DFT results

r²SCAN+rVV10 run on amorphous As–Se–S (33 at.% As, 43 at.% Se and 24 at.% S) (remark: a learned potential made the glass) finished: optical relative permittivity ε_opt = 7.28, static permittivity εs = 11.2